crystal	case	functional	remark	result
Cl adsorbed on clean GaN(10-10), coverage 4.1 nm⁻²	reaction Cl(g) → Cl(surface), periodic surface cell, 0.99 nm² in area	HSE06//r2SCAN+rVV10	not checked against measurements	cumulative average reaction energy up to this coverage, starting from zero -2.66 eV
Cl adsorbed on clean InP(110), coverage 1.4 nm⁻²	reaction HCl(g) → Cl(surface) + 1/2 H2(g), periodic surface cell, 1.47 nm² in area	rev-vdW-DF2//r2SCAN+rVV10	r2SCAN+rVV10 missed its lab check on metals; a rebuilt layer, which a real surface needn't reach	cumulative average reaction energy up to this coverage, starting from zero -0.83 eV
initially bare Ru(10-10), after adsorbing 13.1 F per nm²	reaction HF(g) → F(surface) + 1/2 H2(g), 0.92 nm² cell	RPBE//r2SCAN+rVV10	r2SCAN+rVV10 missed its lab check; r2SCAN+rVV10's magnetism here may be an artefact	cumulative average reaction energy up to this coverage, starting from zero 0.11 eV
Au(111) + 20.6 O/nm² (adsorbed on the bare surface)	reaction O(g) → O(surface), periodic surface cell, 0.87 nm² in area	RPBE//r2SCAN+rVV10	r2SCAN+rVV10 missed its lab check; a rebuilt layer, which a real surface needn't reach	cumulative average reaction energy up to this coverage, starting from zero -2.65 eV
rearranged configuration of a-SiO2 with surface OH after HF adsorption at 1.4 molecules/nm²	reaction HF(g) → HF(surface, split or whole), periodic surface cell, 1.45 nm² in area	(RPA+rSE)@PBEsol//r2SCAN+rVV10	not checked against measurements; a rebuilt layer, which a real surface needn't reach; one patch of a glass that a learned potential made	cumulative average reaction energy up to this coverage, starting from zero -1.17 eV
Ge(111):H (one H per top Ge atom) after 4.8 nm⁻² of the H is displaced by F	reaction H(surface) + 1/2 F2(g) → F(surface) + 1/2 H2(g), periodic surface cell, 1.25 nm² in area	r2SCAN+rVV10	this method missed its lab check on metals	cumulative average reaction energy up to this coverage, starting from zero -3.16 eV
Al(100) + 3.1 Br/nm² (adsorbed on the bare surface)	reaction HBr(g) → Br(surface) + 1/2 H2(g), periodic surface cell, 1.27 nm² in area	rev-vdW-DF2//r2SCAN+rVV10	r2SCAN+rVV10 missed its lab check; a rebuilt layer, which a real surface needn't reach	cumulative average reaction energy up to this coverage, starting from zero -1.42 eV
initially bare NiSi(010), in the setting Pnma, whose b is the shortest axis, after adsorbing 10.6 N per nm²	reaction 1/2 N2(g) → N(surface), 1.13 nm² cell	rev-vdW-DF2//r2SCAN+rVV10	not checked against measurements; a rebuilt layer, which a real surface needn't reach; the starting surface has a lower form	cumulative average reaction energy up to this coverage, starting from zero -0.78 eV; avg. reaction energy, initial coverage 7.1 nm⁻², final coverage as stated -0.29 eV